{"formula": "amorphous SiO2 film surface with an areal OH density of 4.1/nm²", "case": "reaction O-H* + Ru(EtCp)2 → O-Ru(EtCp)* + EtCpH (Ru(EtCp)2 = bis(ethylcyclopentadienyl)ruthenium) at a full inhibitor layer of methanesulfonic acid (bound by MeSO3H + OH* → CH3SO3* + H2O; 3.4 per nm²), less one molecule per cell,, supercell area 1.45 nm², p_gas = 10 Pa", "xc": "transition-state theory on HSE06-D3(BJ)//r2SCAN+rVV10", "remark": "not checked against measurements; from a constrained structure, not a true saddle; one patch of a glass that a learned potential made; the slab has a lower form; with estimated vibrations", "k_B T² d ln k/dT for the reaction from the adsorbed state at 250 °C [eV]": 3.13, "log10(k/s⁻¹) from the adsorbed state at 250 °C": -19.1, "log10 of the backward rate constant (s⁻¹) at 250 °C": 3.6, "decadic logarithm of the reaction probability per incident molecule at 250 °C": -29.3}